* SrCuSi (space group P63/mmc, hexagonal): DFT-LDA (remark: doubtful: the average over energy may be far from the value at the Fermi level itself, and can even change the other way) density of states within about 0.2 eV of the Fermi level 0.682 states/eV per atom
* MgAl5 (space group P1): MS-B86bl density of states within about 0.2 eV of the Fermi level 0.397 states/eV per atom
* Zr4LiZn3 (space group P4/mmm, tetragonal): DFT (PBEsol) density of states within about 0.2 eV of the Fermi level 0.648 states/eV per atom, shear modulus (Hill average) 33.40 GPa, Young's modulus (Hill average) 89.60 GPa, elastic constant C11 118.8 GPa, elastic constant C12 88.90 GPa, elastic constant C13 82.14 GPa
* PdSi2P3 (space group Imm2): optPBE-vdW density of states within about 0.2 eV of the Fermi level 0.134 states/eV per atom